Simulation summary

the gas-phase dissociation MoMeF3⁺ → MoMeF2 + F⁺ | ωB97M-V//ωB97X-D3(BJ) (remark: not checked against measurements) | dissociation energy (T = 0 K) 13.68 eV
Si(CH$_{3}$)(OC(CF$_{3}$)(CHC(CF$_{3}$)(O))) adsorbate on the (111) surface of copper | optB88-vdW//rev-vdW-DF2 (remark: the same calculation in rev-vdW-DF2 missed its lab check) | formation energy w.r.t. CH$_{4}$(g), SiH$_{4}$(g), H$_{2}$O(g), HF(g) and H$_{2}$(g) 8.54 eV
TiN(111), with a full layer of O in the places of the next N, and H on one O in three, bis(ethylcyclopentadienyl)ruthenium adsorbed, 0.93 nm² cell | rev-vdW-DF2//r²SCAN+rVV10 (remark: not checked against measurements; crowded by its periodic images) | molecular adsorption energy, E(surface + molecule) − E(surface) − E(molecule) -1.13 eV
amorphous 1:3:2 indium-gallium-zinc oxide, Ga atom (bonded to 4 O; to 5 O without the defect; 2.03 Å from the defect) at an O vacancy (charge +2; the missing O was bonded to 1 In, 1 Ga and 1 Zn; nearest metals Zn at 1.7 Å, Ga at 2.0 Å, In at 2.3 Å, Ga at 2.6 Å and Ga at 2.8 Å) | r²SCAN (remark: not checked against measurements; a learned potential made the glass; without the cell's charged background, about 0.2 eV higher per unit of positive charge; with the core hole its sign may differ) | ΔE$_{B}$(Ga 1s, initial state) with respect to the pristine-film Ga average 0.57 eV | initial-state Ga 1s core-level binding energy shift relative to the same atom in the defect-free structure 0.65 eV
amorphous InGaZnO$_{4}$ cooled from the melt at 3 K/ps, Ga atom (with a share of the trapped electrons; neighbours O at 1.87, 1.87 and 1.98 Å; nearest metal In at 2.60 Å; 1.51 Å from the defect) at an O vacancy holding one H (charge -1; as H on metal; the missing O was bonded to 2 In and 1 Ga; nearest metals Ga at 1.5 Å, In at 1.8 Å, In at 2.3 Å, Zn at 3.1 Å and Zn at 3.2 Å) | r²SCAN (remark: a learned potential made the glass; it may ionize in a larger cell; metals trap two of the electrons, and in HSE06 such forms are almost never as stable as charge +1) | n$_{s}$(defect) − n$_{s}$(no defect) within the same atom's sphere 0.09
CoSi$_{2}$(111) (bare, Si-Co-Si termination), Mo atom (in C5MoO5; bonded to 5 C, and to 2 Si and Co of the surface) of reacted Mo(CO)6 (split into C5MoO5 (on Co and Si) and CO (on Co)), adsorbed at an areal density of 0.91/nm² | RPBE ΔSCF on r²SCAN+rVV10 geometries (remark: its lab check passed, but had no case like this; its calibration, in a metal, may not carry over; other products may be lower; less sure for a transition metal in a compound) | Mo 3d5/2 core-level binding energy relative to E$_{F}$ (calibrated against one experimental peak) 228.08 eV
amorphous Al2O3 with 7.2 F per nm², surface O atom (bonded to 2 Al, and to Hf of the adsorbate; 2.1 Å below the adsorbate-free surface's top heavy atom) beside intact adsorbed HfCl4, coverage 0.90 per nm² | PBEsol ΔSCF on r²SCAN+rVV10 geometries (remark: its lab check passed, but had no case like this; one small patch, and a learned potential made the glass; the surface is metastable, as it has a lower form; at best metastable, as a reacted form is lower) | O 1s binding energy (referenced to the vacuum level of the adsorbate-free surface, calibrated to one measured line) 537.51 eV | O 1s relative binding energy (substrate line set to zero) -0.23 eV
rutile SnO$_{2}$, indium-hydrogen pair (In$_{\mathrm{Sn}}$–H$_{\mathrm{i}}$), global-minimum configuration found for each charge state | HSE06 (remark: not checked against measurements) | formation energy relative to the unstrained crystal at -1.5% hydrostatic volume strain, defect charge 0 119 meV | formation energy relative to the unstrained crystal at +1.5% hydrostatic volume strain, defect charge 0 -118 meV | formation enthalpy change of the defect in charge state 0 with -2% equibiaxial strain in the (001) plane 206 meV | formation enthalpy change of the defect in charge state 0 with +2% equibiaxial strain in the (001) plane -199 meV | strain-induced shift in formation energy for the lowest-energy defect orientation, uniaxial stress along [100], -1% strain, q = 0 -5 meV | strain-induced shift in formation energy for the lowest-energy defect orientation, uniaxial stress along [100], +1% strain, q = 0 -46 meV
diamond (C), substitutional selenium (SeC) | DD-RSH-CAM | free-to-bound emission linewidth at 300 K (hole capture in charge state +1) 0.59 eV
gas-phase dissociation MoOCl(OtBu)⁺ → MoO(OtBu) + Cl⁺ | ωB97M-V//ωB97X-D3(BJ) (remark: not checked against measurements) | dissociation energy (T = 0 K) 9.37 eV
splitting of adsorbed BN into boron and nitrogen adatoms on the nickel-terminated (100) face of delta-phase Ni$_{2}$Si (axes chosen so that b < a < c) | optB88-vdW//rev-vdW-DF2 (remark: not checked against measurements) | Δ$_{r}$E for separately adsorbed species 1.20 eV
gaseous GeMe2I, name: iododimethylgermanium | CCSD(T)//ωB97X-D3(BJ) (remark: not checked against measurements) | IP_vert 7.67 eV | adiabatic IP 6.78 eV | EA_adiab 2.27 eV